Calculated properties

CaGaPO (P3m1) was studied in r2SCAN, where its crystal density equals 3.644 g/cm³, its average distance from each atom to its closest neighbor equals 2.110 Å, its unit-cell parameter a equals 3.776 Å, its unit-cell edge length c equals 5.786 Å and its average Ca-site bond length (3 nearest neighbors) equals 2.323 Å.
Within r2SCAN, BeCdGe$_{2}$Bi$_{4}$ (I$\bar{4}$) is found to have a crystal density of 7.288 g/cm³, an average distance from each atom to its closest neighbor of 2.649 Å, a unit-cell parameter a of 6.306 Å, a unit-cell edge length c of 12.63 Å and an average Ge-site bond length (4 nearest neighbors) of 2.769 Å.
Within r2SCAN, lead metastannate (PbSnO$_{3}$) (R3m) is found to have a crystal density of 8.986 g/cm³, an average distance from each atom to its closest neighbor of 2.113 Å, a unit-cell parameter a of 5.789 Å and an average Sn-site bond length (6 nearest neighbors) of 2.062 Å. In experiments on PbSnO3 (phase not stated), the density is 8.1 g/cm³.
Within PBEsol, SnGe3Se8 (C2) is found to have a crystal density of 4.811 g/cm³, an average distance from each atom to its closest neighbor of 2.386 Å, a unit-cell parameter a of 8.261 Å, a unit-cell edge length b of 9.784 Å, a unit-cell edge length c of 8.271 Å and a conventional-cell β of 90.02 deg.
Within HSE06, the beryllium copper fluoride BeCuF$_{4}$ (P2$_{1}$/c) is found to have a crystal density of 4.268 g/cm³, an average distance from each atom to its closest neighbor of 1.713 Å, a unit-cell parameter a of 5.052 Å, a unit-cell edge length b of 4.537 Å, a unit-cell edge length c of 5.432 Å and a conventional-cell β of 111.8 deg.
Within r2SCAN, intermetallic SrMgAg$_{2}$Zn$_{2}$ (P$\bar{3}$m1) is found to have a crystal density of 5.852 g/cm³, an average distance from each atom to its closest neighbor of 2.818 Å, a unit-cell parameter a of 4.547 Å, a unit-cell edge length c of 7.265 Å and an average Ag-site bond length (7 nearest neighbors) of 2.782 Å.
Within r2SCAN, MgCaZn3O5 (Imm2) is found to have a crystal density of 4.422 g/cm³, an average distance from each atom to its closest neighbor of 2.005 Å, a unit-cell parameter a of 3.330 Å, a unit-cell edge length b of 3.342 Å, a unit-cell edge length c of 22.97 Å and an average Ca-site bond length (4 nearest neighbors) of 2.202 Å.
Within r2SCAN, intermetallic Mg$_{2}$TiCu (I4/mmm) is found to have a crystal density of 3.799 g/cm³, an average distance from each atom to its closest neighbor of 2.738 Å, a unit-cell parameter a of 4.315 Å, a unit-cell edge length c of 15.03 Å and an average Ti-site bond length (4 nearest neighbors) of 2.612 Å.
Sr$_{2}$As$_{2}$O$_{2}$S$_{3}$ (C2/m) was studied in r2SCAN, where its crystal density equals 4.104 g/cm³, its average distance from each atom to its closest neighbor equals 2.197 Å, its unit-cell parameter a equals 12.90 Å, its unit-cell edge length b equals 3.785 Å, its unit-cell edge length c equals 9.311 Å and its conventional-cell β equals 126.2 deg.
Within r2SCAN, the gold cobalt nickel oxide Au$_{3}$CoNi$_{2}$O$_{6}$ (C2/m) (remark: not the ground state) is found to have a crystal density of 10.61 g/cm³, an average distance from each atom to its closest neighbor of 1.953 Å, a unit-cell parameter a of 5.097 Å, a unit-cell edge length b of 8.796 Å, a unit-cell edge length c of 6.257 Å and a conventional-cell β of 105.6 deg.
Within PBEsol, AlBAs$_{2}$ (P$\bar{4}$m2) is found to have a crystal density of 4.319 g/cm³, an average distance from each atom to its closest neighbor of 2.216 Å, a unit-cell parameter a of 3.647 Å, a unit-cell edge length c of 5.422 Å and an average As-site bond length (2 nearest neighbors) of 2.153 Å.
the hafnium zirconium carbide Hf$_{3}$ZrC (Pm$\bar{3}$m) was studied in r2SCAN, where its crystal density equals 11.18 g/cm³, its average distance from each atom to its closest neighbor equals 2.469 Å, its unit-cell parameter a equals 4.561 Å and its average C-site bond length (6 nearest neighbors) equals 2.280 Å.
InB$_{4}$NSb$_{4}$ (R3m) was studied in r2SCAN, where its crystal density equals 6.142 g/cm³, its average distance from each atom to its closest neighbor equals 2.116 Å, its unit-cell parameter a equals 3.687 Å, its unit-cell edge length c equals 45.42 Å and its average first-shell bond length around the Sb site equals 2.274 Å.
Within r2SCAN, intermetallic TaRhSn (F$\bar{4}$3m) (+3% biaxial strain in the (001) plane) is found to have a crystal density of 11.08 g/cm³, an average distance from each atom to its closest neighbor of 2.698 Å, a min. Rh–1NN distance of 2.698 Å, a distance from rhodium to the furthest atom in its first coordination sphere of 2.698 Å and an out-of-plane strain normal to (001) of -2.716 %.
intermetallic V$_{8}$MoWAl$_{2}$ (I4/mmm) was studied in r2SCAN, where its crystal density equals 7.363 g/cm³, its average distance from each atom to its closest neighbor equals 2.586 Å, its unit-cell parameter a equals 4.354 Å, its unit-cell edge length c equals 17.64 Å, its Mo–neighbour distance averaged over the 14 closest atoms equals 2.814 Å and its W–neighbour distance averaged over the 14 closest atoms equals 2.812 Å.
the zirconium hafnium oxide Zr$_{3}$HfO$_{8}$ (I$\bar{4}$2m) was studied in r2SCAN, where its crystal density equals 7.137 g/cm³, its average distance from each atom to its closest neighbor equals 2.067 Å, its unit-cell parameter a equals 5.084 Å, its unit-cell edge length c equals 10.44 Å and its average Hf-site bond length (4 nearest neighbors) equals 2.060 Å.